Calculated properties

Calculations on TaRuRhCo (space group Pmmm) (+3% uniaxial strain along [010]) with DFT (r2SCAN) yield a density of states within about 0.2 eV of the Fermi level of 0.833 states/eV per atom and a mean Fermi velocity of 3.944 10⁵ m/s.